Calculated properties

- w-AlN:Gd with Gd at 33.3% of cation sites, (0001) film under -2% biaxial strain, one quasirandom Al32Gd16N48 supercell, lowest of the unconstrained polarization-reversal paths found, 48 f.u. reversed: DFT (PBEsol) (remark: not checked against measurements) ferroelectric switching barrier 24.6 meV per formula unit
- w-Ga0.75Sc0.25N:B with B at 4.17% of cation sites, stress-free, single Ga34Sc12B2N48 special quasirandom structure, collective polarization reversal through the hexagonal-BN-like intermediate: HSE06 on r2SCAN+rVV10 geometries (remark: not checked against measurements) ferroelectric switching barrier 257.1 meV per formula unit
- Ba-doped polar orthorhombic ZrO2 (Pca2₁) with Ba on 6.25% of cation sites and charge-compensating vacancies on 3.12% of O sites, no applied stress, one quasirandom Zr30Ba2O62 supercell, lowest-energy route found for polarity inversion of 32 f.u., path unconstrained: DFT (r2SCAN) (remark: not checked against measurements) ferroelectric switching barrier 26.3 meV per formula unit
- wurtzite Ga0.75Sc0.25N with B on 16.7% of the cation sites, stress-free, one quasi-random Ga28Sc12B8N48 cell, lowest unconstrained path found for polarization reversal in 48 formula units: DFT (LDA) (remark: not checked against measurements) ferroelectric switching barrier 43.3 meV per formula unit
- wurtzite AlN with La on 8.33% of the cation sites, with the dopants confined to every second basal plane, stress-free, Al44La4N48 cell, lowest unconstrained path found for polarization reversal in 48 formula units: DFT (LDA) (remark: not checked against measurements) ferroelectric switching barrier 79.1 meV per formula unit
- Ba-doped polar orthorhombic ZrO2 (Pca2₁) with Ba on 3.12% of cation sites and charge-compensating vacancies on 1.56% of O sites, film orientation (111), biaxial strain 0%, one Zr31BaO63 SQS, switching path: uniform, via Pbcm, oxygen through the cation planes: r2SCAN+rVV10 (remark: not checked against measurements) ferroelectric switching barrier 126.3 meV per formula unit, energy of the polarization-reversed state with respect to the starting state, for a fixed dopant arrangement -0.1 meV per formula unit, P_sp (half the switching charge along c) 63.4 μC/cm², out-of-plane spontaneous polarization 36.9 μC/cm²
- polar orthorhombic (Pca21) Hf0.5Zr0.5O2 with Ce on 9.38% of the cation sites, zero stress, single Zr15Hf14Ce3O64 SQS, homogeneous polarization switching via Pbcm, O ions crossing the cation planes: DFT (LDA) (remark: not checked against measurements) ferroelectric switching barrier 145.8 meV per formula unit, energy of the polarization-reversed state with respect to the starting state, for a fixed dopant arrangement 0.0 meV per formula unit, P_sp (half the switching charge along c) 70.2 μC/cm²
- wurtzite Al0.75Sc0.25N with Ga on 8.33% of the cation sites, (0001) film at 0% biaxial strain, one quasi-random Al32Sc12Ga4N48 cell, uniform polarization reversal through the layered hexagonal structure: DFT (r2SCAN) (remark: not checked against measurements) ferroelectric switching barrier 315.9 meV per formula unit, energy of the polarization-reversed state with respect to the starting state, for a fixed dopant arrangement 5.3 meV per formula unit